DFT results

Task: estimate the BEEF-vdW result for Zr$_{2}$TiNbGe$_{2}$ in P$\bar{4}$m2.
Answer: electronic DOS in a window of about ±0.2 eV centered on the Fermi energy 0.618 states/eV per atom

Task: estimate the PBEsol result for In$_{2}$Ga$_{3}$P$_{3}$Bi$_{2}$ in R3m.
Answer: electronic DOS in a window of about ±0.2 eV centered on the Fermi energy 0.144 states/eV per atom, G$_{VRH}$ 21.89 GPa, modulus of elasticity (Hill average) 57.96 GPa, elastic constant C$_{11}$ 86.32 GPa, elastic constant C$_{12}$ 38.86 GPa and elastic constant C$_{13}$ 35.40 GPa

Q: What does HSE06 give for In$_{2}$AlGaSe$_{4}$ in C2 (on the lattice of In2AlGaS4)?
A: The electronic DOS in a window of about ±0.2 eV centered on the Fermi energy is 0.027 states/eV per atom.

Task: estimate the LDA result for HfTiMn4 in F-43m.
Answer: electronic DOS in a window of about ±0.2 eV centered on the Fermi energy 1.672 states/eV per atom and largest atomic spin magnetic moment 0.000 μ_B

Task: estimate the WC result for V4RhAu3 in I4/mmm.
Answer: electronic DOS in a window of about ±0.2 eV centered on the Fermi energy 0.962 states/eV per atom

Task: estimate the r2SCAN result for Li$_{5}$Cu$_{3}$ in P4/mmm.
Answer: electronic DOS in a window of about ±0.2 eV centered on the Fermi energy 0.355 states/eV per atom

Q: What does PBEsol give for Ta$_{2}$Ru$_{2}$PtCo$_{3}$ in C2/m?
A: The electronic DOS in a window of about ±0.2 eV centered on the Fermi energy is 0.975 states/eV per atom, the G$_{VRH}$ is 153.4 GPa, the modulus of elasticity (Hill average) is 390.6 GPa, the ν$_{VRH}$ is 0.273, the speed of sound (longitudinal, polycrystalline) is 5.789 km s⁻¹ and the shear sound speed (polycrystalline) is 3.235 km s⁻¹.

Q: What does LDA give for Zn$_{2}$RhCu in P4mm?
A: The electronic DOS in a window of about ±0.2 eV centered on the Fermi energy is 0.435 states/eV per atom and the average Fermi velocity is 5.182 10⁵ m/s.

Task: estimate the PBEsol result for Ti$_{4}$N in Pm$\bar{3}$m (on the lattice of Zr4N).
Answer: electronic DOS in a window of about ±0.2 eV centered on the Fermi energy 1.358 states/eV per atom, largest atomic spin magnetic moment 0.000 μ_B, orientationally averaged unscreened plasma frequency 2.751 eV, ⟨ρλ⟩ (orientational average) 13.44 10⁻¹⁶ Ω m² and spin polarization P close to the Fermi level -6.63 %

Task: estimate the r2SCAN result for RaNiBr6 in R-3m.
Answer: electronic DOS in a window of about ±0.2 eV centered on the Fermi energy 0.340 states/eV per atom

Task: estimate the rev-vdW-DF2 result for NbPd in Pmma (on the lattice of VPd).
Answer: electronic DOS in a window of about ±0.2 eV centered on the Fermi energy 0.785 states/eV per atom and average Fermi velocity 4.422 10⁵ m/s

Task: estimate the HISS result for Sc$_{4}$Sb$_{2}$AsTe in Cmmm (on the lattice of Sc4Bi2AsTe).
Answer: electronic DOS in a window of about ±0.2 eV centered on the Fermi energy 0.286 states/eV per atom